Calculated properties

r²SCAN+rVV10 run on bare Ti(0001) slab, surface Ti atom (bonded to 12 Ti, and to W of the adsorbate; 0.6 Å below the adsorbate-free surface's top heavy atom) beside the adsorbed product of the step WCl5 → WCl4* + Cl*, coverage 0.84 per nm² (remark: the product may have lower forms) finished: d_min(Ti–Ti) = 2.59 Å, d_max(Ti–Ti) = 3.67 Å, interatomic distance of the Ti-W bond (substrate to adsorbate) = 2.32 Å